Simulation summary

Formula; Symmetry; Case; Method; Remark; Result
wurtzite CdSe; P63mc; -; r²SCAN; -; softest optical mode frequency at q = 0 (negative if unstable) 33.95 1/cm
Rh; #194; -; HSE; -; softest optical mode frequency at q = 0 (negative if unstable) 95.25 1/cm
barium tin oxide Ba₂Sn₃O₈; #12; -; r2SCAN+D3(BJ)-ATM; -; "softest optical mode frequency at q = 0 (negative if unstable) 93.44 1/cm; average electronic part of the relative permittivity 3.532; mean long-wavelength refractive index 1.879"
In₂B₄As₃Sb₃; #156; -; GGA-PBEsol; -; softest optical mode frequency at q = 0 (negative if unstable) 26.66 1/cm
Ti₃Pd₅ intermetallic; #123; (110) in-plane biaxial strain of -1.6%; MEAM (force field); -; softest optical mode frequency at q = 0 (negative if unstable) 78.56 1/cm
AuGeSb; P3m1; -; GGA-PBEsol; -; softest optical mode frequency at q = 0 (negative if unstable) 100.2 1/cm
2H-WSe₂; -; -; GFN1-xTB (tight binding); doubtful: it relaxed to a cell whose proportions differ from the given one's by over 8%; softest optical mode frequency at q = 0 (negative if unstable) 23.72 1/cm
iridium tin telluride IrSnTe₄; #12; ε_[001] = +4.5%, uniaxial; GGA-PBEsol; -; softest optical mode frequency at q = 0 (negative if unstable) 56.37 1/cm